Calculated properties

SrZn2InGa in I4mm by r2SCAN -> formation energy -0.37 eV atom⁻¹
Ba2Ag3GaAl4 in P-4m2 by PBEsol -> formation energy -0.27 eV atom⁻¹